Simulation summary

| Crystal | Case | Theory | Remark | Result |
|---|---|---|---|---|
| Si(111), with one H on each top Si atom, then modified (H replaced by F: 0.9 per nm²) | recoil ejection of SiF from the surface, kick along the outward normal to the group SiF as a whole, which has 3 Si-Si bonds to the surface and whose Si lies 1.63 Å below the highest atom, 1.15 nm² cell at 0 K, one trajectory after a recoil of 8.119 eV | r2SCAN molecular dynamics | - | increase in potential energy at t = 10.3 fs 1.17 eV; increase in potential energy at t = 19.3 fs 2.95 eV; increase in potential energy at t = 32.8 fs 4.87 eV; increase in potential energy at t = 49.3 fs 5.61 eV; increase in potential energy at t = 68.8 fs 6.26 eV; increase in potential energy at t = 92.8 fs 7.07 eV |
| bare monoclinic HfO₂(1̄11) slab | one impact of a neutral 5 eV F atom, θ = 0° from the surface normal, impact parameter b = 0.80 Å (O, depth 1.2 Å) and 1.59 Å (Hf, depth 1.2 Å), T_slab = 0 K, depth = 0 at the topmost host atom, negative above | r2SCAN molecular dynamics | the total energy wasn't well conserved; one trajectory, not a mean | increase in potential energy at t = 1.2 fs -0.24 eV; increase in potential energy at t = 9.8 fs -0.44 eV; increase in potential energy at t = 18.2 fs -0.73 eV; increase in potential energy at t = 26.6 fs -0.69 eV; increase in potential energy at t = 35.6 fs 0.99 eV; increase in potential energy at t = 41.1 fs 1.98 eV |
| reorganized amorphous Si₃N₄ network with fluorine and NH present | one impact of a neutral 25 eV Ar atom, incident along the normal, aimed at a point 0.1 Å from the highest Si atom, on a line that passes 0.69 Å from F 0.6 Å above the top and 0.10 Å from Si 0.8 Å below the top, slab at 0 K, depths below the host's highest atom, negative above it | r2SCAN molecular dynamics | one trajectory, not a mean; a learned potential made the glass | increase in potential energy at t = 290.2 fs 10.71 eV |
| graphite(0001) | one impact of a neutral 66 eV Ar atom, incident along the normal, on a line that passes 0.70 Å from C at the top and 0.72 Å from C at the top, slab at 0 K, depths below the host's highest atom, negative above it | r2SCAN molecular dynamics | one trajectory, not a mean | increase in potential energy at t = 0.7 fs -0.02 eV; increase in potential energy at t = 4.4 fs 0.31 eV; increase in potential energy at t = 8 fs 3.06 eV; increase in potential energy at t = 11.9 fs 13.82 eV; increase in potential energy at t = 15.5 fs 26.71 eV; increase in potential energy at t = 16.5 fs 28.31 eV |